{"formula": "SnSiSeS", "sg": "P21/m", "xc": "r2SCAN+rVV10", "shear modulus μ [GPa]": 19, "elastic modulus (E) [GPa]": 46}
{"formula": "CsBaTa3Ru8In2Sn5", "sg": "Pmmm", "xc": "r2SCAN+rVV10", "shear modulus μ [GPa]": 75, "elastic modulus (E) [GPa]": 190}